orthorhombic Ni3Pt4In (space group Pmma) by DFT (r2SCAN) => Ni 3d contribution to N(EF) in states per eV per Ni atom 0.97, Pt 5d contribution to N(EF) in states per eV per Pt atom 0.38, In 5s contribution to N(EF) in states per eV per In atom 0.067, In 5p contribution to N(EF) in states per eV per In atom 0.20